Calculated properties

Formula  Space group  System  Functional  Remark  Result
monoclinic ZrO2  -  Si–vacancy complex (Si_{Zr}–V_{O}), charge 0, on the O site with 3 Zr at 2.05 to 2.16 Å, atom: Zr with 6 O at 2.02 to 2.18 Å, 2.2 Å from the defect  PBEsol ΔSCF on r2SCAN geometries  such values missed their lab check, which had only other elements  core-level Zr 3d binding-energy shift (relative to the perfect crystal) 0.09 eV
HfB2  P6/mmm  substitutional Mg on the Hf site (Mg_{Hf})  DFT-r2SCAN  -  Bader charge of Mg 1.69 e; magnetic moment of Mg 0 μB; relaxation volume -1.0 Å³; shortest Mg-B distance 2.50 Å; shortest Mg-Hf distance 3.12 Å
amorphous multicomponent oxide with In, Ga and Zn cations in a mole ratio of 2:1:1  -  O atom (neighbours Ga at 1.83 Å (which has 4 O), Zn at 1.90 Å (4 O), In at 2.11 Å (6 O)), melt-quench model no. 7, without defects, 1 eV smearing, energy calibration from the experimental ZnO peak position  LAK with a full core hole on r2SCAN geometries  not checked against measurements; a learned potential made the glass  peak cross-section of the O K-edge absorption (1st of 3 peaks) 0.78 Mb; peak cross-section of the O K-edge absorption (2nd of 3 peaks) 0.86 Mb; peak cross-section of the O K-edge absorption (3rd of 3 peaks) 0.91 Mb
beta-Si3N4  -  substitutional P on the Si site (P_{Si}), charge state -3, P relaxed off-center, resembling an interstitial–vacancy pair  DFT-r2SCAN  -  distance from P to N (the nearest N among the neighbors of P and of its starting site) 1.78 Å; stretching force constant between P and N (the nearest N among the neighbors of P and of its starting site) 10.9 eV/Å²; distance from P to N (the 2nd nearest N among the neighbors of P and of its starting site) 1.79 Å; stretching force constant between P and N (the 2nd nearest N among the neighbors of P and of its starting site) 13.2 eV/Å²; distance from P to Si (the nearest Si among the neighbors of P and of its starting site) 2.22 Å; stretching force constant between P and Si (the nearest Si among the neighbors of P and of its starting site) 8.5 eV/Å²
amorphous Ga-Zn oxide (Ga:Zn = 2:1)  -  Zn atom (bonded to 4 O; 4.00 Å from the defect) at interstitial H (charge -1; as a hydroxyl; nearest metals Ga at 2.5 Å, Ga at 2.7 Å, Ga at 3.1 Å, Ga at 3.3 Å and Ga at 3.3 Å)  DFT-r2SCAN  not checked against measurements; a learned potential made the glass; metals trap two of the electrons; includes a lasting rearrangement of the glass; without the cell's charged background, about 0.2 eV higher per unit of positive charge; with the core hole its sign may differ  initial-state Zn 1s binding-energy shift (relative to its element's mean in the defect-free film) -0.34 eV; initial-state Zn 1s binding-energy shift (relative to the same atom without the defect) -0.42 eV
gaseous VCl3(OEt)  -  name: trichloro(ethoxo)vanadium  binary-encounter-Bethe (BEB) theory on G0W0 levels//ωB97X-D3(BJ)  not checked against measurements  peak total electron-impact ionization cross section 20.8 Å²; electron energy at the peak of the ionization cross section 76 eV
short-circuited TiN(111)/Pca2_1-Hf0.5Zr0.5O2(001)/TiN(111) heterostructure with each electrode terminated by its Ti plane  -  8 cation planes thick, ordered alloy, rock-salt TiN strained to fit the film, abrupt single-domain model, polarization counted from cubic fluorite, with 1/2 O added and 1/2 H added for each outermost cation at its top interface, polarized away from the top interface  RPBE on r2SCAN+rVV10 geometries  not checked against measurements; the film became distorted at an interface  out-of-plane electric field in the film (negative if it opposes the polarization) -2.3 MV/cm
18.6 Cl/nm² adsorbed on the initially bare 4H-SiC (11-20) surface  -  A = 1.07 nm² per surface cell  r2SCAN+rVV10  a rebuilt layer, which a real surface needn't reach; this method missed its lab check on level shifts  highest occupied level of the slab's upper half (relative to vacuum) -5.13 eV; lowest unoccupied level of the slab's upper half (relative to vacuum) -4.12 eV
substitutional germanium on an copper site in a-Cu50Zr50  -  arithmetic mean over sites  RPBE on r2SCAN geometries  not checked against measurements; a learned potential made the glass  substitution energy (against bulk Ge and bulk Cu) -1.13 eV
As-terminated In0.5Ga0.5As(001) capped with Al2O3  -  As atom (bonded to 2 Ga at 2.52 Å and 2 In at 2.58 to 2.66 Å; 3.0 Å from the defect's centre; 6.8 Å into the In0.5Ga0.5As from the interface) at interstitial H (charge +1; 9.0 Å into the In0.5Ga0.5As from the interface) in a stack  r2SCAN ΔSCF on HSE06 geometries  atoms' shifts narrowly missed their lab check; one small model of the interface; the alloy is an ordered stand-in  core-level As 3d binding-energy shift (relative to the same atom without the defect) 0.34 eV
O on C's site with added H near the interface of nitrided SiO2 on the polar faces of 4H-SiC  -  3.3 Å into the 4H-SiC from interface 1 (4H-SiC Si face (0001), SiO2 nitrided)  DFT-r2SCAN  one site in one model; not checked against measurements  binding energy (positive if bound) relative to a free H atom (charge +2 before and after) -0.55 eV; binding energy (positive if bound) relative to a free H atom (charge +1 before and after) 2.37 eV; binding energy (positive if bound) relative to a free H atom (charge 0 before and after) 1.97 eV; binding energy (positive if bound) relative to a free H atom (Fermi level at the VBM of 4H-SiC) 0.89 eV; binding energy (positive if bound) relative to a free H atom (Fermi level at mid-gap of 4H-SiC) 2.19 eV; binding energy (positive if bound) relative to a free H atom (Fermi level at the CBM of 4H-SiC) 1.97 eV
hydroxylated (0001) slab of hexagonal La2O3 (OH coverage: 10.0 nm⁻²)  -  C atom (in C2H3O2; bonded to 3 H and C) of the adsorbed product of the step OH* + AcOH → OAc* + H2O, areal coverage of 0.83 per square nanometer  r2SCAN ΔSCF on r2SCAN+rVV10 geometries  its lab check passed, but had no case like this; one of several forms of this termination; the surface is metastable, as it has a lower form; the product may have lower forms; a little less sure, as it converged slowly  core-level C 1s binding energy (from the vacuum level of the adsorbate-free surface, calibrated to one measured line) 289.76 eV